compound & space group & case & functional & remark & result & measured \\
\hline
O4TiW & Cmmm & (100)-oriented surface, 13.3 Å thick & DFT (PBE) & doubtful: it includes the strain energy of another functional's geometry & surface energy 0.7 J/m2 & - \\
CrSi2Ti & Imm2 & - & DFT (PBEsol) & - & volume 13 Å³/atom & - \\
HfZrS4 & P-3m1 & - & MACE-MPA-0+D3(BJ) (machine-learned potential) & - & volume 22 Å³/atom & - \\
ordered Sn0.25Si0.5Ge0.25O2 & P-1 & - & SevenNet-0 (machine-learned potential) & - & volume 9 Å³/atom & - \\
Sc2InGaO6 & R3 & neutral Ga-on-In antisite, 40-atom cell & DFT (r2SCAN) & - & theoretical widest gap near the Fermi level 3.943 eV; theoretical gap between filled and empty levels 3.943 eV & - \\
beta-lead(II) oxide & Pbcm & two-dimensional (2D) nanosheet, thickness 1 layer & MACE-MPA-0+D3(BJ) (machine-learned potential) & - & cleavage energy 0.4 J/m2 & - \\
titanium dioxide-II & - & (100)-oriented surface, 6.8 Å thick & DFT-LDA & - & ionization energy 8.1 eV & TiO2 (anatase, I41/amd): ionisation energy 7.3 eV (valence band maximum relative to vacuum) \\
aluminum tantalate & C2/c & (010)-oriented surface, 5.0 Å thick & DFT (PBEsol) & - & electron affinity 3.7 eV & - \\
corundum-type Ti2O3 & R-3c & (0001) surface, 9.3 Å film & AM05 & - & density of states within about 0.2 eV of the Fermi level 1.026 states/eV per atom & - \\
α-HgI2 & P42/nmc & sheet, 3 layers & DFT-LDA & - & ionization energy 6.2 eV & - \\
InN5Sc3Y & Cm & - & HSE03 & - & theoretical band gap 1.3 eV & - \\
Ge3C & Cm & As substituting for Ge (site 1 of 12), 1 in 36 & DFT (r2SCAN) & - & density of states within about 0.4 eV of the Fermi level 0.117 states/eV per atom & - \\
Ge2PbSi & P3m1 & neutral lead-on-germanium antisite defect (next to 3 Ge and 1 Si), 36-atom supercell & DFT (PBE) & - & density of states within about 0.4 eV of the Fermi level 0.145 states/eV per atom & - \\
ordered Hf0.5Ti0.5O2 & P21/m & neutral hafnium vacancy, 24-atom supercell & DFT (PBE) & - & net spin moment of the cell 4 μB & - \\
rock-salt yttrium monoselenide & Fm-3m & (001)-oriented surface, 14.2 Å thick & optB86b-vdW & - & theoretical band gap 0.0 eV & bulk YSe (Fm-3m): band gap 0 eV (a metal, no gap) \\
ordered ZnS0.5Se0.5 & R3m & (11-20)-oriented surface, 5.8 Å thick & DFT (PBEsol) & - & surface energy 0.5 J/m2 & - \\
In2PSb & P-4m2 & neutral P-on-In antisite (next to 4 P), 32-atom cell, from the pure elements & MACE-MPA-0 (machine-learned potential) & - & defect formation energy 1.8 eV & - \\
AuBi2 & Fm-3m & (111)-oriented surface, 8.2 Å thick & DFT (PBE) & - & work function 4.0 eV & - \\
chromium(III) fluoride & R-3c & neutral interstitial hydrogen atom, 32-atom supercell & BLYP & - & theoretical widest gap near the Fermi level 1.145 eV; theoretical gap between filled and empty levels 0.000 eV & - \\
TiSiC2 & R3m & (11-20) surface, 9.6 Å film & DFT (PBE) & - & surface energy 1.9 J/m2 & - \\
Pb3C2Ge & P3m1 & (11-20) surface, 6.0 Å film & vdW-DF & doubtful: it includes the strain energy of another functional's geometry & surface energy -0.3 J/m2 & - \\
ordered Hf0.5Zr0.5Se2 & C2/m & - & PBE+D3(BJ) & - & volume 24 Å³/atom & - \\
ordered Ge2.5Sn0.5N4 & Pm & neutral tin-on-germanium antisite defect (site 2 of 5), 28-atom cell, μ_i = μ_i(pure element) & DFT-LDA & doubtful: it includes the strain energy of another functional's geometry & defect formation energy 1.1 eV & - \\
InCo & Pm-3m & (110) surface, 13.0 Å film & vdW-DF-cx & - & theoretical band gap 0.0 eV & - \\
ordered In0.5Ga0.5N & P3m1 & (11-20)-oriented surface, 10.2 Å thick & DFT (PBE) & - & mean distance to the nearest neighbour 1.981 Å; distance between the film's outermost nuclei 8.866 Å; shortest distance between two atoms 1.867 Å & - \\
Ge2Si2TaW & Amm2 & (010)-oriented surface, 9.3 Å thick & DFT (r2SCAN) & - & density of states within about 0.2 eV of the Fermi level 0.515 states/eV per atom & - \\
Ta2F & Fmmm & S substituting for F, 1 in 12 & r²SCAN+D3(BJ)-ATM & doubtful: it includes the strain energy of another functional's geometry & substitution energy 1.9 eV & - \\
ordered Rb0.25Na0.75 & Fm-3m & - & DFT (PBEsol) & - & volume 47 Å³/atom & - \\
CGeSn2 & R3m & neutral tin vacancy (3-fold site), 28-atom cell, μ_i = μ_i(pure element) & DFT (PBE) & - & defect formation energy 2.0 eV & - \\
dibarium nitride & R-3m & (11-20)-oriented surface, 9.8 Å thick & DFT (r2SCAN) & doubtful: it includes the strain energy of another functional's geometry & surface energy 0.3 J/m2 & - \\
MoN2Zr & P-6m2 & - & DFT (PBE) & - & elastic constant C33 396.8 GPa; elastic constant C44 130.7 GPa & - \\
wurtzite cadmium sulfide & P63mc & (11-20)-oriented surface, 4.1 Å thick & DFT (PBEsol) & - & theoretical smallest direct gap 2.331 eV & bulk CdS (wurtzite, P63mc): band gap 2.42 eV (at Γ) \\